We ran r²SCAN+rVV10 with HSE06 band edges on GeI2 on HfNBr (remark: this method failed a lab check: barrier for holes) and found that its valence-band offset (HfNBr minus GeI₂) is -0.749 eV.
When an InGaSb (In fraction 0.6875)/InAlSb (In fraction 0.25) heterostructure grown on In₀.₆₈₇₅Al₀.₃₁₂₅Sb(001) is calculated with HSE06+SOC, the conduction-band offset (In₀.₂₅Al₀.₇₅Sb minus In₀.₆₈₇₅Ga₀.₃₁₂₅Sb) is 0.842 eV, the valence-band offset (In₀.₆₈₇₅Ga₀.₃₁₂₅Sb minus In₀.₂₅Al₀.₇₅Sb) is 0.239 eV, the computed bandgap of In₀.₆₈₇₅Ga₀.₃₁₂₅Sb is 0.0676 eV and the computed bandgap of In₀.₂₅Al₀.₇₅Sb is 1.15 eV.
We ran r²SCAN+rVV10 on rhombohedral MoS₂(0001)/tetragonal CuGaSe₂(101) and found that its work of separation per unit area is 0.252 J/m^2, its shortest nearest-neighbour distance across the interface is 2.27 Å and its interface dipole is -0.289 eV.
When Si0.625Ge0.375/Si0.3125Ge0.6875 on Si(001) is calculated with HSE06+SOC, the conduction-band offset (Si₀.₃₁₂₅Ge₀.₆₈₇₅ minus Si₀.₆₂₅Ge₀.₃₇₅) is 0.122 eV, the valence-band offset (Si₀.₆₂₅Ge₀.₃₇₅ minus Si₀.₃₁₂₅Ge₀.₆₈₇₅) is -0.327 eV, the computed bandgap of Si₀.₆₂₅Ge₀.₃₇₅ is 0.856 eV and the computed bandgap of Si₀.₃₁₂₅Ge₀.₆₈₇₅ is 0.651 eV.